Compound; System; Method; Remark; Stable charge state across the a-InGaZn₄O₇ band gap [e]
vacant O site near the boundary between non-crystalline Al₂O₃ and non-crystalline InGaZn₄O₇; d = 3.0 Å from interface 1 into a-Al₂O₃, local coordination 3 × Al; r2SCAN; "one site in one model; shallow levels aren't counted; the defect moves or rebonds away from this site; a lower structure may be missing"; 2
interstitial H near the interface of amorphous HfO2 on amorphous InGaZn4O7; 3.9 Å into the amorphous InGaZn4O7 from interface 2, bonded to 1 O at charge +1, bonded to 2 Zn at charge -1; HSE06; "one site in one model; shallow levels aren't counted"; 1